compound & symmetry & functional & result \\
\hline
monoclinic Ba2RuOF6 & Cc & DFT-r2SCAN & minimum ruthenium–oxygen bond distance d_min 1.82 angstrom; minimum ruthenium–fluorine bond distance d_min 1.98 angstrom; minimum barium–fluorine bond distance d_min 2.61 angstrom \\
monoclinic Na2P2S6 & P21/m & DFT-r2SCAN & minimum phosphorus–sulfur bond distance d_min 1.96 angstrom; minimum sodium–sulfur bond distance d_min 2.87 angstrom \\
rhombohedral NiGeF6 & R-3 & r2SCAN+U & minimum germanium–fluorine bond distance d_min 1.80 angstrom; minimum nickel–fluorine bond distance d_min 2.01 angstrom \\
layered Li2MnO3 & - & r2SCAN+U & minimum manganese–oxygen bond distance d_min 1.90 angstrom; minimum lithium–oxygen bond distance d_min 2.00 angstrom \\